Calculated properties

[r2SCAN meta-GGA] (001) tetragonal Co8Al surface (space group I4/mmm), 5.2 Å thin film: surface formation energy = 2.37 J/m^2
[HSE06 hybrid DFT] (100) tetragonal ScRu4Sn6 surface (space group I-42m), 10.2 Å thin film (remark: doubtful: it includes the strain energy of another functional's geometry): surface formation energy = 1.72 J/m^2